Nb2Co3Ga in P63/mmc, (10-11) surface | DFT-r2SCAN | workfunction 3.96 eV
Bi5HgNa6(010) surface in Cmmm | DFT-r2SCAN | workfunction 3.27 eV
Pt5Cr(010) surface in Cmmm | DFT-r2SCAN | workfunction 5.42 eV
Pd4La3Ge4(103) surface in Immm | DFT-r2SCAN | workfunction 3.11 eV
BiSc2Se(11-28) surface in P63/mmc | r2SCAN+rVV10 | workfunction 3.55 eV
PtZr2Si2(112) surface in C2/m | DFT-r2SCAN | workfunction 4.48 eV
Co3Pt8 in C2/m, (112) surface | DFT-r2SCAN | workfunction 5.14 eV
L12 Ir3Sc(211) surface in Pm-3m | DFT-r2SCAN | workfunction 4.37 eV
Cu3Pd4La2(110) surface in Cmce | DFT-r2SCAN | workfunction 3.30 eV
Ta4MoMn in P4/mmm, (102) surface, no spin | DFT-r2SCAN | workfunction 4.52 eV
Pt(211) surface | DFT-r2SCAN | workfunction 5.61 eV; vs lab value: Pt (Fm-3m): work function = 5.4 eV (approximate)
LiNd2S3 in Immm, (011) surface | DFT-r2SCAN | workfunction 2.81 eV
Co3Ni7 in C2/m, (310) surface | DFT-r2SCAN | workfunction 4.62 eV
Pt8Si2B(40-1) surface in C2/m | DFT-r2SCAN | workfunction 5.25 eV
IrMgBr6(001) surface in C2 | DFT-r2SCAN | workfunction 6.72 eV
Bi2PdNd(113) surface in P4/nmm | r2SCAN+rVV10 | workfunction 4.01 eV
ScZr4N5 in I4/m, (310) surface | DFT-r2SCAN | workfunction 2.04 eV
W5Ta(331) surface in Cmmm | DFT-r2SCAN | workfunction 4.22 eV
GaAuLi2(110) surface in F-43m | DFT-r2SCAN | workfunction 3.81 eV
BiNb3(111) surface in Pm-3n | DFT-r2SCAN | workfunction 3.78 eV
CuHfSiAs(102) surface in P4/nmm | DFT-PBEsol | workfunction 4.24 eV
Pd5YAs(112) surface in P4/mmm | DFT-r2SCAN | workfunction 4.39 eV
SnPd2Ca2(11-1) surface in C2/c | DFT-r2SCAN | workfunction 3.32 eV
Tc5Si3(110) surface in I4/mcm | DFT-r2SCAN | workfunction 4.86 eV
TbMn4Al8 in I4/mmm, (001) surface | DFT-r2SCAN | workfunction 3.59 eV
Ni7Pt in Fm-3m, (110) surface | DFT-r2SCAN | workfunction 4.58 eV
Sn2Pb2As3(10-14) surface in R-3m | r2SCAN+rVV10 | workfunction 4.34 eV
BiAg2Ca5(102) surface in I4/mcm | DFT-r2SCAN | workfunction 2.99 eV
FeSiB(11-1) surface in C2/m | DFT-r2SCAN | workfunction 4.94 eV
Bi4In4K3(001) surface in C2/m | r2SCAN+rVV10 | workfunction 3.57 eV
WHfSi(112) surface in Pnma | r2SCAN+rVV10 | workfunction 4.38 eV
ZnCo2Gd2(011) surface in Immm | DFT-r2SCAN | workfunction 3.63 eV